Calculated properties

With r2SCAN, we obtain for MoHfN (P4/nmm, #129) (remark: the crystal is unstable) an energy given off on taking up solid Al of 1.62 eV per Al atom.